r²SCAN predicts that boundary diffusion of Ag in hcp Ru along the (11-22)[1-100] symmetric tilt boundary (remark: this method missed its lab check) has a diffusion activation energy along [1-100], including any defect formation of 4.04 eV, a diffusion activation energy along [11-2-3], including any defect formation of 3.53 eV, an activation energy in the easiest direction minus the bulk value of -1.26 eV and a difference between grain-boundary and bulk activation energies plus segregation energy (lowest-barrier direction) of -1.73 eV.